Computed values

Crystal, Method, Shortest C–Ru bond length between adsorbate and surface [Å], Largest C-C bond length inside the adsorbate [Å], d(C–H) in the adsorbate [Å]
CCHC on Ru(10-15), rev-vdW-DF2, 1.91, 1.44, 1.09